First-principles data

Calculations on anatase TiO2 with 1 Gd for Ti and 1 F for O in 8 formula units (lowest arrangement found, stress-free, space group Cm, the ideal anatase cell's axes a ≤ b) with PBEsol (remark: the same calculation in PBEsol on the r2SCAN+rVV10 structure missed its lab check) yield an a-axis high-frequency permittivity ε∞ of 5.74, an ε^∞_bb of 6.24 and an ε∞ (E ∥ c) of 5.67. With ωB97M-V//ωB97X-D3(BJ), we obtain for the gas-phase dissociation AlH2(OSiMe3)⁺ → AlH2 + OSiMe3⁺ (rearranged) (remark: not checked against measurements) an E_diss at 0 K of 2.65 eV. With LDA, we obtain for Hf-doped wurtzite Al0.67Sc0.33N with Hf on 6.25% of cation sites and charge-compensating vacancies on 2.08% of cation sites (stress-free, one quasi-random Al28Sc16Hf3N48 cell, single domain) (remark: not checked against measurements) an elastic tensor component C11 of 287 GPa, an elastic tensor component C12 of 160 GPa, an elastic tensor component C13 of 139 GPa, an elastic tensor component C33 of 165 GPa and an elastic tensor component C44 of 104 GPa. With r²SCAN+rVV10//rev-vdW-DF2, we obtain for the elementary step CHCHCHCHC* → CHCHCH* + CHC* on IrAl(110) with mixed Al/Ir termination (remark: not checked against measurements) a ΔE_rxn (species adsorbed separately) of -0.22 eV. Calculations on the gas-phase dissociative electron attachment e⁻ + Ni(CO)(CNMe) → Ni(CNMe)⁻ + CO (CNMe: methyl isocyanide) with B2GP-PLYP-D3(BJ)//ωB97X-D3(BJ) (remark: not checked against measurements; the double hybrid and the other functionals disagree) yield a thermodynamic energy threshold E_thr at 0 K of 3.76 eV. With r²SCAN-D4//ωB97X-D3(BJ), we obtain for the gas-phase dissociation Zr(OMe)4(CO) → Zr(OMe)3(CO) + OCH3 (remark: not checked against measurements) a bond dissociation energy at 0 K of 3.94 eV. With rev-vdW-DF2, we obtain for the reaction SiN(CH3)2* → N(CH3)2* + Si* on Si-terminated HfSi(210) (axes b < c < a) (remark: not checked against measurements) a ΔE_rxn (species adsorbed separately) of 0.33 eV. Calculations on the LuCl + O⁺ + 2e⁻ channel in the electron ionization of gas-phase LuOCl with ωB97M-V//ωB97X-D3(BJ) (remark: not checked against measurements) yield a thermodynamic energy threshold E_thr at 0 K of 19.20 eV. With rev-vdW-DF2, we obtain for Al/Co-terminated CoAl(110) with one Co atom 0.2 Å below the surface replaced by F (F relaxes off the site) (remark: this method missed its lab check on pure metals; run without spin, though it may be magnetic) an E_sub (F from HF(g) − ½ H2(g), Co to FM bulk Co) of -0.81 eV and a segregation energy ΔE_seg referenced to a like site 4.1 Å beneath the surface (negative values favour this site) of -3.17 eV. Calculations on gaseous cyclo[C(CH3)(SiH3)CHCHCHCH] (10 Pa in 100 Pa of N2) with unimolecular rate theory on ωB97M-V//PBE0-D3(BJ) (remark: this method missed its lab check on main-group rates; faster routes may be missing) yield a common logarithm of the upper bound to the total one-step unimolecular thermal decomposition rate in s⁻¹ at 100 °C of -19.6, a common logarithm of the upper bound to the total one-step unimolecular thermal decomposition rate in s⁻¹ at 200 °C of -11.4, a common logarithm of the upper bound to the total one-step unimolecular thermal decomposition rate in s⁻¹ at 300 °C of -6.1, a common logarithm of the upper bound to the total one-step unimolecular thermal decomposition rate in s⁻¹ at 400 °C of -2.3 and a temperature at which the maximum estimate of the total one-step unimolecular dissociation rate reaches 0.01 s⁻¹ of 410 °C. With one-shot HSE06 on r²SCAN+rVV10 orbitals and geometries, we obtain for a vacuum-separated ZrO2 (011) slab containing 8 cation planes and constructed from the antipolar orthorhombic structure (space group Pbca) (indexed on a 10.1 × 5.3 × 5.1 Å cell, with 3 H2O taken up on each face per 74 Å² cell) (remark: not checked against measurements; sensitive to the arrangement of H) an ionisation potential shift relative to the clean slab (measured from the bulk valence band maximum, averaged over the two faces) of -0.14 eV. Calculations on the gas-phase dissociation SiMe2Et → SiMe2 + C2H5 with CCSD(T)//ωB97X-D3(BJ) (remark: not checked against measurements) yield a bond dissociation energy at 0 K of 2.49 eV. Calculations on tetrakis(dimethylamido)hafnium adsorbed on a full inhibitor layer of aniline (bound by aniline → C6H6N* + ½ H2; 2.0 per nm²), less one molecule per cell, on bare W(110) (1.48 nm² cell) with r²SCAN+rVV10 yield a nearest-neighbour distance from the molecule's N to surface W of 2.17 angstrom, a nearest-neighbour distance from the molecule's Hf to surface W of 3.00 angstrom, a z(Hf, precursor) − z(top heavy atom, undisturbed layer) of 0.3 angstrom and a net Bader charge of the adsorbed molecule of -0.26 e. With HSE06 on r²SCAN geometries, we obtain for a Ga atom (bonded to 4 O at 1.81 to 1.89 Å) in amorphous InGaZnO4 (cooled at 270 K/ps) (defect-free, quenched sample 8) (remark: such values missed their lab check; a learned potential made the glass) a ⁷¹Ga quadrupole coupling C_Q (eQV_zz/h) of 14.9 MHz. With RPBE//rev-vdW-DF2, we obtain for the reaction CoH(PF3)4(g) + 2 SiH4(g) → CoSi2(s) + 4 PF3(g) + 9/2 H2(g) (remark: this method missed its lab check, putting depositions too far uphill) a reaction energy from total electronic energies of 0.18 eV, a reaction free energy at 200 °C with each gas at 1 bar of -3.76 eV, a reaction free energy at 300 °C with each gas at 1 bar of -4.49 eV and a reaction free energy at 400 °C with each gas at 1 bar of -5.23 eV. Calculations on an O atom (bonded to 2 In and 1 Ga; 3.71 Å from the defect) at interstitial H (charge +1; as a hydroxyl; nearest metals Ga at 2.4 Å, In at 2.7 Å, Ga at 2.8 Å, Ga at 3.0 Å and In at 3.2 Å) in amorphous ternary oxide containing indium and gallium in a mole ratio of 2 to 1 with LAK on r²SCAN geometries (remark: such values missed their lab check; a learned potential made the glass) yield a nuclear quadrupole coupling constant C_Q of ¹⁷O of 4.78 MHz. Calculations on gaseous ZrHF2⁻ (singlet, anion of: difluorohydridozirconium) with ωB97X-D3(BJ) yield a ZPE correction of 0.206 eV. With rev-vdW-DF2, we obtain for the band of the O-H stretch of OH bonded to Hf and Si (one mode per cell) at the reacting site before the step O-H* + (O)2HfCl2* → (O)3HfCl* + HCl (earlier: HfCl4 binds at O-H and loses Cl as HCl, then the grafted group loses Cl as HCl to another O-H) on a-SiO2 surface at a coverage of 4.1 OH/nm² (1.5 nm² cell) (remark: one small patch, and a learned potential made the glass) an avg. bond length (stretching bonds) of 0.983 angstrom. With r²SCAN+rVV10, we obtain for a rutile TiO2 supercell (8 formula units) containing 1 oxygen vacancy and 2 Y substituting for Ti (lowest arrangement found, (001) film at +2% biaxial strain, space group Imm2) (remark: not checked against measurements) an effective number of neighbours coordinating yttrium of 5.8, a max. Y displacement from ideal site of 0.20 angstrom and a max. O displacement from ideal site of 0.26 angstrom. Calculations on gaseous [MoBr5]2 with PBE0-D3(BJ) (remark: a ground state's spin is unsure) yield a μ of 0.00 D, an E_HOMO of -7.57 eV, a calculated ε_LUMO − ε_HOMO of 2.24 eV, a zero-point correction of 25.5 kJ/mol, an absolute entropy at 298 K (standard state) of 698 J/(mol K) and a harmonic frequency of the strongest IR band of 272 cm-1. Calculations on one He atom in hydrogen-free silicon oxycarbide glass with 9 atomic percent carbon (simulated as Si42C10O64) (at one cell's bottleneck, in a ring of 10 Si, 1 C and 9 O atoms, centred 2.34 Å from the nearest atom of the undisturbed glass, closest contact He to O 2.38 Å) with r²SCAN+rVV10 (remark: not checked against measurements; the glass is a bond-switching model) yield an activation energy of permeability (peak of the lowest-barrier path across the glass, gas-phase reference) of 0.12 eV, a percolation barrier for diffusion through the glass, measured from the deepest site of 0.16 eV and a ZPE correction to the activation energy of permeation of 0.03 eV. Calculations on CoSi in P213 with r²SCAN + defect scattering theory (remark: not checked against measurements; only the initial slope, as a whole at.% may add far less) yield a dilute-limit residual resistivity increase per at.% of excess Si, off-stoichiometry accommodated by vacancies on the Co sublattice of 286 μΩ·cm. With rev-vdW-DF2, we obtain for the reaction Rh(C2H4)2(Cp)* → Rh(cyclo[CCHCHCHCH])(C2H4)2* + H* on Rh(211) precovered with 15.7 H per nm² (1.78 nm² cell) (remark: this method missed its lab check on clean surfaces' barriers; the clean surface was searched harder than the layer; it binds differently on the clean surface; the clean surface's value is doubtful) a difference in gas-referenced transition-state energy between the covered and clean surfaces (covered − clean) of 2.15 eV. With HSE06, we obtain for near-interface O vacancy in SiO2/Si(111) (3.8 Å into the amorphous SiO2 from interface 2, at a site bonded to 2 Si) (remark: one site in one model; a metastable level; this method missed its lab check; includes rebonding) a ΔQ (+2/+1) of 9.3 amu^½ Å.